TiWO5 in Pmn21, -1.5% biaxial strain in the (100) plane by DFT-PBE => longest W–X distance (X = first-shell neighbor) 2.079 Å, out-of-plane strain ε⊥ for the (100) orientation 0.849 %